Mg₆La₂Si₃ [P31m, trigonal], neutral antisite Si on the Mg sublattice (Si_Mg) (7-fold site), 66-atom supercell, elemental reference states; DFT (PBEsol); formation energy 0.77 eV
H₈CdCuO₄Cl₄ [P1̄, triclinic], neutral H monovacancy (V_H) (site 3 of 4), 36-atom supercell, elemental reference states; vdW-DF-cx (remark: doubtful: it includes the strain energy of another functional's geometry); formation energy 2.39 eV
InGaAl₄Sb₆ [Pm, monoclinic], neutral antisite Al on the In sublattice (Al_In), 48-atom supercell, elemental reference states; PET-OMat-S+D3(BJ) (machine-learned potential); formation energy -0.14 eV
Fe₃RhCo₂ [P4/mmm, tetragonal], neutral Rh monovacancy (V_Rh), 24-atom supercell, elemental reference states; PET-OMat-S (machine-learned potential); formation energy 1.71 eV
Ti5Cu3 [P4/mmm], neutral Ti vacancy (site 3 of 3), 32-atom cell, Cu-rich; hybrid DFT (HSE06) (remark: doubtful: it includes the strain energy of another functional's geometry); formation energy 3.57 eV
PbN2S2 [P212121], neutral N vacancy (1-fold site), 40-atom cell, from the pure elements; MACE-MPA-0 (machine-learned potential) (remark: doubtful: it includes the strain energy of another functional's geometry); formation energy -0.10 eV
Zr4CoAg [P4/mmm], neutral Co interstitial, 24-atom cell, from the pure elements; MACE-MPA-0 (machine-learned potential); formation energy 0.77 eV
In2Ga2Se3Te, neutral Se vacancy (site 3 of 3) in a sheet, 32-atom cell, from the pure elements; DFT (PBEsol); formation energy 1.98 eV
MnZnFe4O8 [F-43m], neutral F interstitial, 28-atom cell, from the pure elements; DFT (r2SCAN) (remark: doubtful); formation energy -1.04 eV
BaLaBi [I4/mmm], neutral La-on-Ba antisite, 30-atom cell, from the pure elements; DFT (r2SCAN); formation energy 0.58 eV
ScMnPt₂ [P4/mmm, tetragonal], neutral Mn monovacancy (V_Mn), 32-atom supercell, elemental reference states; DFT (r2SCAN); formation energy 1.30 eV
Au₄In₃Sb [I4/mmm, tetragonal], neutral Au monovacancy (V_Au) (next to 5 In and 1 Sb), 32-atom supercell, elemental reference states; hybrid DFT (HSE06) (remark: doubtful: it includes the strain energy of another functional's geometry); formation energy 0.55 eV
RhPt3Al4 [R3], neutral Rh-on-Pt antisite, 32-atom cell, from the pure elements; hybrid DFT (HSE06) (remark: doubtful: it includes the strain energy of another functional's geometry); formation energy 0.19 eV
Hf₃ZrN₄ [P6̄m2, hexagonal], neutral Zr monovacancy (V_Zr), 32-atom supercell, elemental reference states; DFT (PBEsol); formation energy 4.37 eV
In₄NAs₃ [P4̄m2, tetragonal], neutral In monovacancy (V_In) (next to 4 As), 32-atom supercell, elemental reference states; r²SCAN+rVV10 (remark: doubtful: it includes the strain energy of another functional's geometry); formation energy 3.41 eV
Mg₅Zn₃O₈ [Pm, monoclinic], neutral O monovacancy (V_O) (site 4 of 8), 32-atom supercell, elemental reference states; hybrid DFT (HSE06) (remark: doubtful: it includes the strain energy of another functional's geometry); formation energy 5.82 eV